Simulation summary

Task: estimate the DFT-r2SCAN result for monoclinic CsCdVO4 in No. 4.
Answer: nearest-neighbour bond length d(V–O) 1.70 Å, nearest-neighbour bond length d(Cd–O) 2.15 Å and nearest-neighbour bond length d(Cs–O) 2.94 Å

Q: What does r²SCAN+rVV10 give for monoclinic C23H14N2 in No. 4?
A: The nearest-neighbour bond length d(C–H) is 1.08 Å, the nearest-neighbour bond length d(C–N) is 1.33 Å and the distance between nearest carbon atoms is 1.36 Å.

Task: estimate the DFT-r2SCAN result for CaAuZnGa2 in Imm2.
Answer: nearest-neighbour bond length d(Au–Ga) 2.52 Å, nearest-neighbour bond length d(Zn–Ga) 2.55 Å, distance between nearest gallium atoms 2.57 Å and nearest-neighbour bond length d(Ca–Au) 3.21 Å

Q: What does r²SCAN+rVV10 give for triclinic C13H11CuN3O5S in No. 1?
A: The nearest-neighbour bond length d(C–H) is 1.08 Å, the nearest-neighbour bond length d(O–N) is 1.23 Å, the nearest-neighbour bond length d(C–O) is 1.24 Å, the nearest-neighbour bond length d(C–N) is 1.33 Å, the distance between nearest carbon atoms is 1.38 Å and the nearest-neighbour bond length d(O–S) is 1.53 Å.

Task: estimate the DFT-r2SCAN result for ScMn6As4 in P-6m2.
Answer: nearest-neighbour bond length d(Mn–As) 2.44 Å and nearest-neighbour bond length d(Sc–As) 2.90 Å

Task: estimate the DFT-r2SCAN result for orthorhombic Lu3Pt in No. 62.
Answer: nearest-neighbour bond length d(Lu–Pt) 2.74 Å

Q: What does DFT-r2SCAN give for orthorhombic Sc6Fe2In in No. 71?
A: The distance between nearest iron atoms is 2.19 Å, the nearest-neighbour bond length d(Sc–Fe) is 2.62 Å and the nearest-neighbour bond length d(Sc–In) is 2.96 Å.

Q: What does DFT-r2SCAN give for rhombohedral La3Rh2 in No. 167?
A: The nearest-neighbour bond length d(La–Rh) is 2.88 Å.

Task: estimate the DFT-r2SCAN result for tetragonal Y5Al2Ge in No. 140.
Answer: distance between nearest aluminum atoms 2.73 Å, nearest-neighbour bond length d(Y–Al) 3.07 Å and nearest-neighbour bond length d(Y–Ge) 3.23 Å

Task: estimate the r²SCAN+rVV10 result for RbLaGe2Cl8 in P-1.
Answer: nearest-neighbour bond length d(Ge–Cl) 2.29 Å, nearest-neighbour bond length d(La–Cl) 2.75 Å and nearest-neighbour bond length d(Rb–Cl) 3.17 Å

Task: estimate the r²SCAN+rVV10 result for C20H14BrClN2O2 in P-1.
Answer: nearest-neighbour bond length d(H–N) 1.01 Å, nearest-neighbour bond length d(H–O) 1.01 Å, nearest-neighbour bond length d(C–H) 1.08 Å, nearest-neighbour bond length d(C–O) 1.22 Å, nearest-neighbour bond length d(C–N) 1.30 Å and distance between nearest carbon atoms 1.38 Å

Q: What does r²SCAN+rVV10 give for C15H19IN2O4S2 in P1?
A: The nearest-neighbour bond length d(H–N) is 1.03 Å, the nearest-neighbour bond length d(C–H) is 1.08 Å, the nearest-neighbour bond length d(C–O) is 1.21 Å, the nearest-neighbour bond length d(C–N) is 1.33 Å, the distance between nearest carbon atoms is 1.36 Å and the nearest-neighbour bond length d(O–S) is 1.44 Å.

Q: What does DFT-r2SCAN give for tetragonal Mn2TaAl in No. 123?
A: The nearest-neighbour bond length d(Mn–Ta) is 2.68 Å and the nearest-neighbour bond length d(Mn–Al) is 2.69 Å.

Q: What does DFT-r2SCAN give for LaPtCu in P63/mmc?
A: The nearest-neighbour bond length d(Pt–Cu) is 2.53 Å and the nearest-neighbour bond length d(La–Cu) is 3.19 Å.

Task: estimate the DFT-r2SCAN result for trigonal EuCrTeO6 in No. 163.
Answer: nearest-neighbour bond length d(Te–O) 1.93 Å, nearest-neighbour bond length d(Cr–O) 1.97 Å and nearest-neighbour bond length d(Eu–O) 2.39 Å

Task: estimate the DFT-r2SCAN result for NaSrB5O9 in P21/c.
Answer: nearest-neighbour bond length d(B–O) 1.33 Å, nearest-neighbour bond length d(Na–O) 2.39 Å and nearest-neighbour bond length d(Sr–O) 2.51 Å

Q: What does r²SCAN+rVV10 give for orthorhombic SrSn2Te3 in No. 71?
A: The nearest-neighbour bond length d(Sn–Te) is 3.18 Å and the nearest-neighbour bond length d(Sr–Te) is 3.22 Å.

Q: What does DFT-r2SCAN give for orthorhombic Ag6Zn4Al in No. 63?
A: The nearest-neighbour bond length d(Ag–Al) is 2.56 Å and the nearest-neighbour bond length d(Ag–Zn) is 2.58 Å.

Task: estimate the r²SCAN+rVV10 result for tetragonal NaMg2InSe4 in No. 121.
Answer: nearest-neighbour bond length d(Mg–Se) 2.58 Å, nearest-neighbour bond length d(In–Se) 2.59 Å and nearest-neighbour bond length d(Na–Se) 2.79 Å

Task: estimate the r²SCAN+rVV10 result for monoclinic Cs2YUSe4 in No. 10.
Answer: nearest-neighbour bond length d(Y–Se) 2.89 Å, nearest-neighbour bond length d(U–Se) 2.96 Å and nearest-neighbour bond length d(Cs–Se) 3.56 Å

Q: What does DFT-r2SCAN give for tetragonal YBi2O4Se in No. 123?
A: The nearest-neighbour bond length d(Bi–O) is 2.23 Å, the nearest-neighbour bond length d(Y–O) is 2.37 Å and the nearest-neighbour bond length d(Bi–Se) is 3.44 Å.

Q: What does r²SCAN+rVV10 give for tetragonal CsRbEu2Bi2 in No. 99?
A: The nearest-neighbour bond length d(Eu–Bi) is 3.32 Å, the nearest-neighbour bond length d(Rb–Bi) is 3.80 Å and the nearest-neighbour bond length d(Cs–Bi) is 3.82 Å.

Q: What does r²SCAN+U give for orthorhombic CuMgO2 in No. 65?
A: The nearest-neighbour bond length d(Cu–O) is 1.86 Å and the nearest-neighbour bond length d(Mg–O) is 2.01 Å.

Q: What does DFT-r2SCAN give for orthorhombic Zr3NiIr2Zn2Al in No. 38?
A: The nearest-neighbour bond length d(Ni–Al) is 2.41 Å, the nearest-neighbour bond length d(Ni–Zn) is 2.48 Å, the nearest-neighbour bond length d(Ir–Al) is 2.69 Å and the nearest-neighbour bond length d(Zr–Ir) is 2.75 Å.

Task: estimate the r²SCAN+rVV10 result for monoclinic CsLiPuCl5 in No. 15.
Answer: nearest-neighbour bond length d(Li–Cl) 2.37 Å, nearest-neighbour bond length d(Pu–Cl) 2.71 Å and nearest-neighbour bond length d(Cs–Cl) 3.33 Å

Task: estimate the r²SCAN+rVV10 result for Ba5Sn2Bi5 in C2/m.
Answer: nearest-neighbour bond length d(Sn–Bi) 2.92 Å, distance between nearest bismuth atoms 3.28 Å, nearest-neighbour bond length d(Ba–Sn) 3.45 Å and nearest-neighbour bond length d(Ba–Bi) 3.51 Å

Task: estimate the r²SCAN+rVV10 result for tetragonal La8SnBi5 in No. 82.
Answer: nearest-neighbour bond length d(La–Sn) 3.22 Å and nearest-neighbour bond length d(La–Bi) 3.27 Å

Task: estimate the DFT-r2SCAN result for hexagonal Np2Sb in No. 194.
Answer: distance between nearest neptunium atoms 2.44 Å and nearest-neighbour bond length d(Np–Sb) 3.10 Å

Q: What does DFT-r2SCAN give for rhombohedral Lu(OH)3 in No. 148?
A: The nearest-neighbour bond length d(O–H) is 0.98 Å and the nearest-neighbour bond length d(Lu–O) is 2.21 Å.

Task: estimate the DFT-r2SCAN result for hexagonal Sr2Ca7 in No. 189.
Answer: distance between nearest calcium atoms 3.85 Å and nearest-neighbour bond length d(Sr–Ca) 3.85 Å

Task: estimate the r²SCAN+rVV10 result for hydrodresserite (BaAl2(CO3)2(OH)4·3H2O).
Answer: nearest-neighbour bond length d(H–O) 0.97 Å, nearest-neighbour bond length d(C–O) 1.27 Å, nearest-neighbour bond length d(Al–O) 1.84 Å and nearest-neighbour bond length d(Ba–O) 2.72 Å

Q: What does DFT-r2SCAN give for orthorhombic YRuGe in No. 62?
A: The nearest-neighbour bond length d(Ru–Ge) is 2.52 Å and the nearest-neighbour bond length d(Y–Ru) is 2.93 Å.